ThPt (Cmcm): theory against experiment

Band gap: calculated: r2SCAN 0.00 eV; LDA (VWN) 0.00 eV; PBEsol 0.00 eV; r2SCAN+rVV10 0.00 eV; PBE 0.00 eV; AM05 0.00 eV | experiment: 0 eV (B_f, a metal, no gap)
Superconducting temperature: calculated: isotropic Eliashberg theory in r2SCAN 0 K; isotropic Eliashberg theory in PBEsol 0 K; r2SCAN 0 K; anisotropic Eliashberg theory in PBEsol 0 K; PBEsol+SOC 0 K; anisotropic Eliashberg theory in r2SCAN 0 K | experiment: 0.44 K (B_f)